rhombohedral InGaO3 (R3c) by SevenNet-0 (machine-learned potential) => elastic constant C44 49.15 GPa, Poisson's ratio (Hill average) 0.328, longitudinal speed of sound in a polycrystal 5.877 km/s, transverse speed of sound in a polycrystal 2.972 km/s, elastic Debye temperature 439.2 K
Al2InB3N6 (P31m) by DFT-LDA => hole mass (harmonic mean over directions) 0.912 m_e, highest zone-centre vibration of the computed cell 1058 cm⁻¹